First-principles data

DFT (PBEsol) predicts that Sr2WTiO6 (C2/m, No. 12) (uniaxial [100] strain of -2.4%, laterally clamped) has an average distance from each atom to its closest neighbor of 2.085 Å, a shortest O–neighbor distance in the first coordination shell of 1.936 Å and a distance from O to its farthest first-shell neighbor of 1.963 Å.

HSE06 hybrid DFT gives SrGeF (R-3m, No. 166) (sheared by +2.25% between the [1-100] and [11-20] axes) an average distance from each atom to its closest neighbor of 2.522 Å, a shortest Sr–neighbor distance in the first coordination shell of 2.509 Å and a distance from Sr to its farthest first-shell neighbor of 2.534 Å.

DFT (PBEsol) predicts that MnFePd2Ni4 (P4/mmm, No. 123) (biaxially strained by +1% in the (001) plane, cell otherwise fixed) has an average distance from each atom to its closest neighbor of 2.563 Å, a shortest Ni–neighbor distance in the first coordination shell of 2.553 Å and a distance from Ni to its farthest first-shell neighbor of 2.601 Å.

r2SCAN meta-GGA gives cadmium metatitanate (Pnma, No. 62) (uniaxial [001] strain of +1.6%, laterally clamped) an average distance from each atom to its closest neighbor of 2.038 Å, a shortest Ti–neighbor distance in the first coordination shell of 1.976 Å and a distance from Ti to its farthest first-shell neighbor of 1.988 Å.

r2SCAN+D3(BJ) predicts that indium oxide bromide (Pmmn, No. 59) (fixed TlOBr cell) has an average distance from each atom to its closest neighbor of 2.354 Å and an average distance from the In site to its 4 nearest neighbors of 2.230 Å.

DFT (PBEsol) predicts that Nb2FeIr (P4/mmm, No. 123) (fixed Hf2FeIr cell) has an average distance from each atom to its closest neighbor of 2.757 Å and an average distance from the Nb site to its 8 nearest neighbors of 2.757 Å.

r2SCAN meta-GGA predicts that cubic titanium disulphide (Fd-3m, No. 227) (sheared by +1.12% between the [001] and [110] axes) has an average distance from each atom to its closest neighbor of 2.426 Å, a shortest Ti–neighbor distance in the first coordination shell of 2.424 Å and a distance from Ti to its farthest first-shell neighbor of 2.431 Å.

DFT (PBEsol) predicts that MnZn2WO6 (P1, No. 1) (uud state) has an average distance from each atom to its closest neighbor of 1.926 Å.